DFT results

At the PBE0-D3(BJ)//ωB97X-D3(BJ) level, the gas-phase dissociative electron attachment e⁻ + InBr3(NHMe2) → InBr3⁻ + HNMe2 (remark: not checked against measurements) shows a thermodynamic threshold (T = 0 K) of -1.05 eV.

At the PBE0-D3(BJ)//ωB97X-D3(BJ) level, the dissociative attachment process e + NbI3 → I⁻ + NbI2 in the gas phase (remark: not checked against measurements) shows a thermodynamic threshold (T = 0 K) of 0.00 eV.

At the PBE0-D3(BJ)//ωB97X-D3(BJ) level, the gas-phase dissociative ionization e⁻ + GaH2(AsH3) → GaH2 + AsH3⁺ + 2 e⁻ (remark: not checked against measurements) shows a thermodynamic threshold (T = 0 K) of 10.12 eV.

According to B2GP-PLYP-D3(BJ)//ωB97X-D3(BJ), dissociative electron capture by gaseous SnH(OH)3 to give Sn(OH)3⁻ and atomic hydrogen (remark: not checked against measurements) has a thermodynamic threshold (T = 0 K) of -0.06 eV.

At the ωB97M-V//ωB97X-D3(BJ) level, dissociative electron ionisation of an isolated PtCl2(CO) molecule giving neutral PtCl(CO), Cl⁺ and 2 outgoing electrons (remark: not checked against measurements) shows a thermodynamic threshold (T = 0 K) of 15.38 eV.

According to r2SCAN-D4//ωB97X-D3(BJ), the gas-phase dissociative electron attachment e⁻ + TaF3Cl → TaF3 + Cl⁻ (remark: not checked against measurements) has a thermodynamic threshold (T = 0 K) of 0.86 eV.

According to PBE0-D3(BJ)//ωB97X-D3(BJ), the gas-phase ion-pair formation e⁻ + Zr(SiMe3)Cl3 → ZrCl3⁻ + SiMe3⁺ + e⁻ (remark: not checked against measurements; a ground state's spin is unsure) has a thermodynamic threshold (T = 0 K) of 7.32 eV.

At the B2GP-PLYP-D3(BJ)//ωB97X-D3(BJ) level, the gas-phase dissociative electron attachment e⁻ + Ru(EtCp)Me(CO)2 → Ru(EtCp)(CO)2 + CH3⁻ (remark: not checked against measurements) shows a thermodynamic threshold (T = 0 K) of 2.46 eV.

According to ωB97M-V//ωB97X-D3(BJ), the gas-phase dissociative electron attachment e⁻ + Se(NH2)(NEtMe) → Se(NH2) + NEtMe⁻ (remark: not checked against measurements) has a thermodynamic threshold (T = 0 K) of 1.32 eV.

At the r2SCAN-D4//ωB97X-D3(BJ) level, the gas-phase ion-pair formation e⁻ + SiH2(thf) → SiH2⁻ + THF⁺ + e⁻ (thf: tetrahydrofuran) (remark: not checked against measurements) shows a thermodynamic threshold (T = 0 K) of 8.57 eV.

At the B2GP-PLYP-D3(BJ)//ωB97X-D3(BJ) level, the gas-phase dissociative electron attachment e⁻ + Rh(Me-amd)(C2H4)2 → Rh(Me-amd)(C2H4)⁻ + C2H4 (Me-amd: N,N'-dimethylacetamidinato) (remark: not checked against measurements) shows a thermodynamic threshold (T = 0 K) of 1.08 eV.

According to r2SCAN-D4//ωB97X-D3(BJ), the gas-phase dissociative electron attachment e⁻ + As2H4 → AsH2AsH⁻ + H (parent molecule: diarsane) (remark: not checked against measurements) has a thermodynamic threshold (T = 0 K) of 1.51 eV.

According to r2SCAN-D4//ωB97X-D3(BJ), the PF3⁻ + Rh(PF3)2 fragmentation channel in DEA to gaseous Rh(PF3)3 (remark: not checked against measurements) has a thermodynamic threshold (T = 0 K) of 1.69 eV.

At the CCSD(T)//ωB97X-D3(BJ) level, the gas-phase ion-pair formation e⁻ + PCl2(SMe) → PCl(SMe)⁺ + Cl⁻ + e⁻ (remark: not checked against measurements) shows a thermodynamic threshold (T = 0 K) of 7.23 eV.

According to B2GP-PLYP-D3(BJ)//ωB97X-D3(BJ), the gas-phase dissociative ionization e⁻ + GaCl(PH3) → GaCl⁺ + PH3 + 2 e⁻ (remark: not checked against measurements) has a thermodynamic threshold (T = 0 K) of 10.02 eV.

According to PBE0-D3(BJ)//ωB97X-D3(BJ), the gas-phase dissociative ionization e⁻ + InMe2(StBu) → InMe(StBu)⁺ + CH3 + 2 e⁻ (remark: not checked against measurements) has a thermodynamic threshold (T = 0 K) of 8.61 eV.

According to r2SCAN-D4//ωB97X-D3(BJ), the dissociative attachment process e + RhI(CO)2 → I⁻ + Rh(CO)2 in the gas phase (remark: not checked against measurements) has a thermodynamic threshold (T = 0 K) of -0.25 eV.

At the PBE0-D3(BJ)//ωB97X-D3(BJ) level, dissociative electron capture by gaseous IrH(PF3)2 to give Ir(PF3)2⁻ and atomic hydrogen (remark: not checked against measurements) shows a thermodynamic threshold (T = 0 K) of 0.45 eV.

At the CCSD(T)//ωB97X-D3(BJ) level, the gas-phase dissociative electron attachment e⁻ + Si(O)HMe → SiHMe + O⁻ (remark: not checked against measurements) shows a thermodynamic threshold (T = 0 K) of 5.04 eV.

According to ωB97M-V//ωB97X-D3(BJ), the gas-phase dissociative ionization e⁻ + TaCl5(SMe2) → TaCl4(SMe2) + Cl⁺ + 2 e⁻ (remark: not checked against measurements) has a thermodynamic threshold (T = 0 K) of 16.49 eV.

At the PBE0-D3(BJ)//ωB97X-D3(BJ) level, the gas-phase dissociative ionization e⁻ + MoF5(NCO) → MoF4(NCO)⁺ + F + 2 e⁻ (remark: not checked against measurements) shows a thermodynamic threshold (T = 0 K) of 12.81 eV.

At the PBE0-D3(BJ)//ωB97X-D3(BJ) level, the gas-phase dissociative ionization e⁻ + GeH2(NHMe2) → GeH2 + HNMe2⁺ + 2 e⁻ (remark: not checked against measurements) shows a thermodynamic threshold (T = 0 K) of 9.29 eV.

According to ωB97M-V//ωB97X-D3(BJ), the gas-phase DEA channel Ir(PF3)4 + e⁻ → Ir(PF3)3⁻ + PF3 (remark: not checked against measurements) has a thermodynamic threshold (T = 0 K) of -1.51 eV.

According to CCSD(T)//ωB97X-D3(BJ), the gas-phase ion-pair formation e⁻ + TiMe → Ti⁺ + CH3⁻ + e⁻ (remark: not checked against measurements) has a thermodynamic threshold (T = 0 K) of 9.02 eV.

At the r2SCAN-D4//ωB97X-D3(BJ) level, the gas-phase dissociative ionization e⁻ + GeH(vinyl) → Ge(vinyl)⁺ + H + 2 e⁻ (remark: not checked against measurements) shows a thermodynamic threshold (T = 0 K) of 9.80 eV.

According to PBE0-D3(BJ)//ωB97X-D3(BJ), the gas-phase dissociative electron attachment e⁻ + RuMeCl3 → RuCl3⁻ + CH3 (remark: not checked against measurements; a ground state's spin is unsure) has a thermodynamic threshold (T = 0 K) of -1.60 eV.

According to r2SCAN-D4//ωB97X-D3(BJ), the gas-phase dissociative electron attachment e⁻ + HfCl4(NHMe2) → HfCl3(NHMe2)⁻ + Cl (remark: not checked against measurements) has a thermodynamic threshold (T = 0 K) of 4.53 eV.

At the PBE0-D3(BJ)//ωB97X-D3(BJ) level, the dissociative attachment process e + VF3 → F⁻ + VF2 in the gas phase (remark: not checked against measurements) shows a thermodynamic threshold (T = 0 K) of 1.83 eV.

According to ωB97M-V//ωB97X-D3(BJ), the gas-phase dissociative ionization e⁻ + Ir(C5Me5)(C2H4) → Ir(C5Me5)⁺ + C2H4 + 2 e⁻ (remark: not checked against measurements) has a thermodynamic threshold (T = 0 K) of 8.62 eV.

At the ωB97M-V//ωB97X-D3(BJ) level, the gas-phase ion-pair formation e⁻ + Si(NMe2)3 → Si(NMe2)2⁺ + NMe2⁻ + e⁻ (remark: not checked against measurements) shows a thermodynamic threshold (T = 0 K) of 8.97 eV.

According to B2GP-PLYP-D3(BJ)//ωB97X-D3(BJ), the gas-phase dissociative ionization e⁻ + Te(NMe2)2 → Te(NMe2) + NMe2⁺ + 2 e⁻ (remark: not checked against measurements; a ground state's spin is unsure; the ion is taken intact, though it has a lower isomer) has a thermodynamic threshold (T = 0 K) of 10.55 eV.

According to B2GP-PLYP-D3(BJ)//ωB97X-D3(BJ), the gas-phase ion-pair formation e⁻ + TaCl3Br2 → TaCl3Br⁺ + Br⁻ + e⁻ (remark: not checked against measurements) has a thermodynamic threshold (T = 0 K) of 6.80 eV.